Computed values

[r²SCAN+rVV10] amorphous Ta₂O₅ with a surface OH density of 4.7 nm⁻², etch step *Ta + *OH + HBr(g) → *Ta-Br + H2O(g) (HBr turning OH into H2O), before the step the site Ta has bonds to O of 1.86, 1.90, 1.93, 1.97, 2.16 and 2.17 Å, 1.27 nm² slab cell (remark: not checked against measurements; a better way to the gas may need less; one patch of a glass that a learned potential made; the surface is metastable, as it has a lower form): desorption energy of the gaseous product = 0.27 eV
[HSE06-D3(BJ)//r²SCAN+rVV10] OH-terminated α-cristobalite SiO₂(101) with 4.9 OH nm⁻² as single silanols, reaction O-SiH(NMe2)2* + H2O → O-Si(NMe2)2(OH)* + H2 (co-reactant's ligand exchange; following O-H* + SiH(NMe2)3 → O-SiH(NMe2)2* + HNMe2; the grafted Si is bonded to one O of the surface), periodic cell with a 1.63 nm² cross section (remark: not checked against measurements; includes a rearrangement after desorption): desorption energy of the gaseous product = -0.41 eV
[RPBE//r²SCAN+rVV10] fluorinated monoclinic ZrO₂(-111), with 18.0 F per nm², etch step *ZrF4 + *O + HF(g) + HF(g) → *ZrF4-F + *O-H + HF(g) (HF splitting its H-F bond over ZrF4 and O, with a second HF as the proton's relay), site Zr initially bonded to O at 1.97, 1.99, 2.24 Å and F at 2.02, 2.07, 2.16, 2.36 Å, 1.33 nm² cell (remark: not checked against measurements; a better way to the gas may need less; the surface is metastable, as it has a lower form): desorption energy of the gaseous product = 0.12 eV
[HSE06-D3(BJ)//r²SCAN+rVV10] (10-10) face of GaN with all outermost Ga singly NH₂-terminated and all outermost N singly H-terminated, reaction NH2* + H2O2 → OOH* + NH3 (surface group's replacement), periodic cell with a 0.99 nm² cross section (remark: not checked against measurements; includes a rearrangement after desorption): desorption energy of the gaseous product = -0.52 eV
[ωB97M-V//r²SCAN+rVV10] (10-14) MgCl₂, ligand transfer Cl* + Htfac → tfac* + HCl (tfac = trifluoroacetylacetonate), which hands tfac to a top Mg atom (originally bonded to 5 Cl), lateral cell area of 1.56 nm² (remark: not checked against measurements; includes a rearrangement after desorption): desorption energy of the gaseous product = -0.32 eV
[r²SCAN+rVV10] (100)-oriented ZrN with a clean surface, etch step *NH2 + *NH → *N + NH3(g) (NH3 forming from NH2 and a neighbouring NH; once the site has reacted with 3 HF), lateral cell area of 1.36 nm² (remark: not checked against measurements; a better way to the gas may need less; its electronic state is in doubt): desorption energy of the gaseous product = 1.60 eV